Simulation summary

Q: What does r2SCAN-L give for Sc2Zn (Pnma)?
A: The density of states within about 0.4 eV of the Fermi level is 0.809 states/eV per atom.

Task: estimate the r2SCAN+D3(BJ) result for Pb substituting for Ga in beta-GaS (P63/mmc) (25% Pb) (remark: doubtful).
Answer: change in volume per atom 6.209 %